Within transition-state theory on optB88-vdW//r²SCAN+rVV10, the reaction O-H* + SiH3(nBu) → O-SiH2(nBu)* + H2 (SiH3(nBu) = butylsilane) on amorphous HfO₂ film surface with an areal OH density of 6.7/nm² (1.19 nm² cell, gas at 10 Pa) (remark: r2SCAN+rVV10 missed its lab check on sticking probabilities; a lower path may exist; one patch of a glass that a learned potential made) is found to have a Arrhenius activation energy of the reaction from the adsorbed state (250 °C) of 1.27 eV, a log10 of the rate constant of the reaction from the adsorbed state in s⁻¹ (250 °C) of -1.4, a log10 of the reverse rate constant in s⁻¹ (250 °C) of -8.0 and a log10 of the reaction probability per collision (250 °C) of -10.4.

Bis(ethylcyclopentadienyl)ruthenium adsorbed on a full inhibitor layer of octylphosphonic acid (bound by OctPO3H2 → PC8H18O3* + ½ H2; 5.7 per nm²) on clean ruthenium (0001) surface (1.57 nm² cell) was studied in rev-vdW-DF2//r²SCAN+rVV10 (remark: not checked against measurements; includes a rearrangement of the surface), where its molecular adsorption energy (negative if bound) equals -0.46 eV.

Within rev-vdW-DF2//r²SCAN+rVV10, the reaction Ru(tmm)(CO)3 → Ru(tmm)(CO)2* + CO (Ru(tmm)(CO)3 = tricarbonyl(trimethylenemethane)ruthenium) at a full inhibitor layer of pyridine (bound by pyridine → C5H4N* + H*; 2.0 per nm²), less one molecule per cell, on amorphous MoO3 with 4.1 OH per nm² (a model of molybdenum's native oxide) (1.46 nm² cell) (remark: not checked against measurements; from a constrained structure, not a true saddle; one patch of a glass that a learned potential made) is found to have a transition-state energy (relative to the separated reactants) of 1.13 eV, an activation barrier (from the adsorbed state) of 1.79 eV and a shift of the transition-state energy by the inhibitor (inhibited less uninhibited surface, each at its best site) of 0.27 eV.

The reaction O-H* + Hf(NEtMe)4 → O-Hf(NEtMe)3* + HNEtMe (Hf(NEtMe)4 = tetrakis(ethylmethylamido)hafnium) on (OH + H)/Si(100)-(2×1) (1 OH and 1 H per dimer, all OH on the same side of the row) (1.18 nm² cell, gas at 10 Pa) was studied in transition-state theory on ωB97M-V//r²SCAN+rVV10 (remark: not checked against measurements; an upper limit), where its Arrhenius activation energy of desorption of the gaseous product (250 °C) equals 0.90 eV and its log10 of the rate constant of desorption of the gaseous product in s⁻¹ (250 °C) equals 10.7.

The reaction [C4H4N]* + Mo(CO)6 → [C4H4N]Mo(CO)5* + CO at a full inhibitor layer of pyrrole (bound by pyrrole → C4H4N* + ½ H2; 3.9 per nm²) on clean TiN (100) facet (1.78 nm² cell, gas at 10 Pa) was studied in transition-state theory on r²SCAN+rVV10 (remark: not checked against measurements; an unconfirmed saddle; other bonds change too; with estimated vibrations), where its log10 of the net rate per site in s⁻¹, ignoring competing reactions (150 °C) equals -9.3, its log10 of the net rate per site in s⁻¹, ignoring competing reactions (250 °C) equals -7.9 and its log10 of the net rate per site in s⁻¹, ignoring competing reactions (350 °C) equals -6.9.

Within optB88-vdW//r²SCAN+rVV10, the reaction Hf(OtBu)4 → Hf(OtBu)3* + OtBu* (with one of the surface's OH pulled off it and onto the Hf in the product's settled form; Hf(OtBu)4 = tetrakis(tert-butoxo)hafnium) on amorphous InGaZnO₄ film surface with an areal OH density of 6.9/nm² (2.33 nm² cell) (remark: not checked against measurements; one patch of a glass that a learned potential made; the slab has a lower form) is found to have a reaction energy (from the separated reactants to the adsorbed products, with the surface annealed) of -1.96 eV.

H2 adsorbed on β-Si3N4(0001) with 6.0 OH and 6.0 NH per nm², carrying the product of O-H* + Mo(PhEt)2 → O-Mo(PhEt)(PhEt·H)* (1.50 nm² cell) was studied in transition-state theory on HSE06-D3(BJ)//r²SCAN+rVV10 (remark: not checked against measurements; the reference surface relaxed to a lower form; the slab has a lower form), where its Arrhenius activation energy of molecular desorption (250 °C) equals 0.00 eV, its log10 of the rate constant of molecular desorption in s⁻¹ (150 °C) equals 12.7, its log10 of the rate constant of molecular desorption in s⁻¹ (250 °C) equals 12.8, its log10 of the rate constant of molecular desorption in s⁻¹ (350 °C) equals 12.7 and its log10 of the rate constant of molecular desorption in s⁻¹ (450 °C) equals 12.7.

The reaction Ru(EtCp)2 → C14H17Ru* + H* (by C-H scission, with the H going to the surface's O; Ru(EtCp)2 = bis(ethylcyclopentadienyl)ruthenium) on 0.50 ML O/W(110) in the (2×1) phase (3-fold hollow sites) (1.13 nm² cell) was studied in r²SCAN+rVV10, where its Bader charge of the reacting W atom at the transition state equals 0.62 e, its Bader charge of the reacting O atom at the transition state equals -1.17 e, its Bader charge of the reacting C atom at the transition state equals -0.37 e and its Bader charge of the reacting H atom at the transition state equals 0.10 e.

Within r²SCAN+rVV10, the reaction O-[C3H9Si]* + SiH2I2 → O-SiH2I* + [C3H9Si]I at a full inhibitor layer of (dimethylamino)trimethylsilane (bound by SiMe3(NMe2) + H* → SiC3H9* + C2H7N; 2.8 per nm²) on amorphous SiO2 with 4.1 OH per nm² (1.45 nm² cell) (remark: not checked against measurements; one patch of a glass that a learned potential made; the slab has a lower form) is found to have a transition-state energy (relative to the separated reactants) of 1.92 eV, an activation barrier (from the adsorbed state) of 2.33 eV, a reaction energy (from the separated reactants to the adsorbed products) of -0.07 eV and a reaction energy (from the separated reactants to the separated products) of 0.16 eV.

The reaction O-H* + Zr(NMe2)4 → O-Zr(NMe2)3* + HNMe2 (Zr(NMe2)4 = tetrakis(dimethylamido)zirconium) at a full inhibitor layer of butanethiol (bound by BuSH + OH* → C4H9S* + H2O; 3.0 per nm²) on hydroxylated monoclinic ZrO2(-111), with 4.5 bridging OH per nm² (1.33 nm² cell) was studied in rev-vdW-DF2//r²SCAN+rVV10 (remark: not checked against measurements; an unconfirmed saddle; other bonds change too; the true top may be higher), where its transition-state energy (relative to the separated reactants) equals -0.67 eV and its shift of the transition-state energy by the inhibitor (inhibited less uninhibited surface, each at its best site) equals 1.33 eV.

Within transition-state theory on HSE06-D3(BJ)//r²SCAN+rVV10, the reaction O-H* + HfCp(NMe2)3 → O-Hf(C5H5)(NMe2)2* + HNMe2 (HfCp(NMe2)3 = (cyclopentadienyl)tris(dimethylamido)hafnium) on wz-CoO(0001) with 5.7 bridging OH nm⁻², as a model of the native oxide on cobalt (1.40 nm² cell, gas at 10 Pa) (remark: r2SCAN+rVV10 missed its lab check on sticking probabilities; an upper limit; no saddle was found) is found to have a log10 of the reaction probability per collision (250 °C) of 0.0.

The reaction Ru(cymene)(chd) → Ru(cymene)* + chd* (Ru(cymene)(chd) = (1,3-cyclohexadiene)(p-cymene)ruthenium) on clean cobalt (0001) surface (1.47 nm² cell, gas at 10 Pa) was studied in transition-state theory on r²SCAN+rVV10 (remark: this method missed its lab check on sticking probabilities; a lower, reacted state exists), where its Arrhenius activation energy of the reaction from the adsorbed state (250 °C) equals 1.03 eV, its log10 of the prefactor of the reaction from the adsorbed state in s⁻¹ (250 °C) equals 13.8, its log10 of the rate constant of the reaction from the adsorbed state in s⁻¹ (250 °C) equals 3.9, its log10 of the reverse rate constant in s⁻¹ (250 °C) equals -12.5 and its log10 of the reaction probability per collision (250 °C) equals -0.4.

The reaction SiH2(NEt2)2 → C8H21N2Si* + H* (by C-H scission; SiH2(NEt2)2 = bis(diethylamino)silane) at a full inhibitor layer of butanethiol (bound by BuSH → C4H9S* + ½ H2; 6.1 per nm²), less one molecule per cell, on clean copper (111) surface (1.48 nm² cell) was studied in optB88-vdW//r²SCAN+rVV10 (remark: not checked against measurements; an unconfirmed saddle), where its transition-state energy (relative to the separated reactants) equals 1.66 eV, its activation barrier (from the adsorbed state) equals 2.61 eV and its shift of the transition-state energy by the inhibitor (inhibited less uninhibited surface, each at its best site) equals 1.82 eV.

The reaction Ru(EtCp)2 → Ru(EtCp)* + EtCp* (with further changes of bonds; Ru(EtCp)2 = bis(ethylcyclopentadienyl)ruthenium) on Ge(100)-(2×1), with one H on each dimer atom (1.28 nm² cell) was studied in r²SCAN+rVV10 (remark: not checked against measurements; other bonds change too), where its reaction energy (from the separated reactants to the adsorbed products, with the surface annealed) equals 0.37 eV.

The reaction Ta(NtBu)(NMe2)3 → C10H26N4Ta* + H* (by C-H scission; Ta(NtBu)(NMe2)3 = (tert-butylimido)tris(dimethylamido)tantalum) at a full inhibitor layer of (dimethylamino)trimethylsilane (bound by SiMe3(NMe2) → SiC5H14N* + ½ H2; 2.0 per nm²) on clean molybdenum (110) surface (1.54 nm² cell) was studied in rev-vdW-DF2//r²SCAN+rVV10 (remark: not checked against measurements; a product has no bond to the surface, and might desorb), where its reaction energy (from the separated reactants to the adsorbed products) equals 0.31 eV.

The reaction MoO2(acac)2 → C10H13MoO6* + H* (by C-H scission, with the H going to the surface's N; MoO2(acac)2 = bis(acetylacetonato)dioxomolybdenum) on bare TaN(100), cubic phase, distorted (1.54 nm² cell) was studied in rev-vdW-DF2//r²SCAN+rVV10 (remark: r2SCAN+rVV10 missed its lab check on barriers; a structure isn't fully relaxed; crowded by its periodic images; its electronic state is in doubt; other bonds change too; the ideal slab's distortion is peculiar to this cell), where its transition-state energy (relative to the separated reactants) equals -6.07 eV.

An inhibitor layer of (dimethylamino)trimethylsilane (bound by SiMe3(NMe2) → SiC5H14N* + ½ H2) on bare Rh(111) (0.99 nm² cell) was studied in rev-vdW-DF2//r²SCAN+rVV10 (remark: r2SCAN+rVV10 missed its lab check on layers' densities and losses; its electronic state is in doubt), where its reaction energy per added molecule (from 0 to 1 per nm²) equals -0.99 eV.

The reaction Si-H* + RuCp2 → Si-Ru(C5H5)* + CpH (with further changes of bonds; RuCp2 = bis(cyclopentadienyl)ruthenium) on Si₀.₅Ge₀.₅(100)-(2×1) with the dangling bond of each dimer atom saturated by one H (1.22 nm² cell, gas at 10 Pa) was studied in transition-state theory on HSE06-D3(BJ)//r²SCAN+rVV10 (remark: r2SCAN+rVV10 missed its lab check on sticking probabilities; one random arrangement of the alloy), where its Arrhenius activation energy of the reaction from the adsorbed state (250 °C) equals 1.77 eV, its log10 of the rate constant of the reaction from the adsorbed state in s⁻¹ (250 °C) equals -4.2, its log10 of the reverse rate constant in s⁻¹ (250 °C) equals 12.0 and its log10 of the reaction probability per collision (250 °C) equals -14.7.

The reaction O-H* + Hf(NMe2)4 → O-Hf(NMe2)3* + HNMe2 (Hf(NMe2)4 = tetrakis(dimethylamido)hafnium) at a full inhibitor layer of 3-hexyne (bound by hexyne + H* → C6H11*; 2.7 per nm²), less one molecule per cell, on native oxide of tungsten, modeled as amorphous WO₃ with 4.1 OH per nm² (1.46 nm² cell) was studied in rev-vdW-DF2//r²SCAN+rVV10 (remark: not checked against measurements; one patch of a glass that a learned potential made; other bonds change too), where its reaction energy (from the separated reactants to the adsorbed products) equals -1.04 eV and its reaction energy (from the separated reactants to the separated products) equals -0.35 eV.

The reaction Ru(EtCp)2 → Ru(EtCp)* + EtCp* (Ru(EtCp)2 = bis(ethylcyclopentadienyl)ruthenium) at a full inhibitor layer of aniline (bound by aniline → C6H6N* + H*; 2.7 per nm²), less one molecule per cell, on bare amorphous Al2O3 (1.11 nm² cell, gas at 10 Pa) was studied in transition-state theory on optB88-vdW//r²SCAN+rVV10 (remark: not checked against measurements; an unconfirmed saddle; crowded by its periodic images; one patch of a glass that a learned potential made; the product can fall back, so it assumes a further step that takes 1 s; with estimated vibrations), where its log10 of the net rate per site in s⁻¹, ignoring competing reactions (150 °C) equals -41.6, its log10 of the net rate per site in s⁻¹, ignoring competing reactions (250 °C) equals -33.6 and its log10 of the net rate per site in s⁻¹, ignoring competing reactions (350 °C) equals -29.6.

Within transition-state theory on rev-vdW-DF2//r²SCAN+rVV10, the reaction O-H* + HfCp(NMe2)3 → O-Hf(C5H5)(NMe2)2* + HNMe2 (HfCp(NMe2)3 = (cyclopentadienyl)tris(dimethylamido)hafnium) on fully OH-covered 4H-SiC(0001) with one OH on each top Si site (0.98 nm² cell, gas at 10 Pa) (remark: this method missed its lab check on sticking probabilities; a higher saddle may lie on the way; on the hexagonally stacked one of this polytype's two terraces) is found to have a Arrhenius activation energy of the reaction from the adsorbed state (250 °C) of 0.14 eV, a log10 of the rate constant of the reaction from the adsorbed state in s⁻¹ (250 °C) of 10.2 and a log10 of the reaction probability per collision (250 °C) of -3.9.